Computed values

crystal; space group; case; method; result
C10H4Cl2N2S; P-1; at 3 GPa; HSE06+D3; "maximum first-shell bond length around hydrogen 1.081 angstrom; dilatation ΔV/V -15.77 %"
C15H15N3O2; P-1; -; rVV10; maximum first-shell bond length around hydrogen 1.102 angstrom
C9H5N; P-1; +0.75% equibiaxial strain in (001); r2SCAN+D3(BJ); "maximum first-shell bond length around hydrogen 1.085 angstrom; perpendicular strain ε_⊥ along the (001) normal -0.545 %"
C6H14O5; C2; external pressure of 1.5 GPa; r2SCAN+D3(BJ); "maximum first-shell bond length around hydrogen 1.100 angstrom; dilatation ΔV/V -6.549 %"
C16H11N3; P-1; external pressure of 1 GPa; HSE06+D3; "maximum first-shell bond length around hydrogen 1.083 angstrom; dilatation ΔV/V -7.229 %"
C14H10N4S4; C2/m; -1.2% axial strain in the [001] direction; r2SCAN+D3(BJ); "maximum first-shell bond length around hydrogen 1.082 angstrom; mean transverse strain ε_trans 0.268 %"
C4H5N3O5; P-1; -; r2SCAN+D3(BJ); maximum first-shell bond length around hydrogen 1.075 angstrom
C16H4Cl4N4; P-1; external pressure of 6 GPa; HSE06+D3; "maximum first-shell bond length around hydrogen 1.077 angstrom; dilatation ΔV/V -22.09 %"
C12H8AgN5O3; C2; external pressure of 2 GPa; r2SCAN+D3(BJ); "maximum first-shell bond length around hydrogen 1.081 angstrom; dilatation ΔV/V -9.467 %"
C7H7N5O2S; P-1; -; r2SCAN+D3(BJ); maximum first-shell bond length around hydrogen 1.082 angstrom
C10H20MgO12; P-1; at 1 GPa; r2SCAN+D3(BJ); "maximum first-shell bond length around hydrogen 1.095 angstrom; dilatation ΔV/V -4.227 %"
C10H14MgN4O8; P-1; -0.75% equibiaxial strain in (001); HSE06+D3; maximum first-shell bond length around hydrogen 1.083 angstrom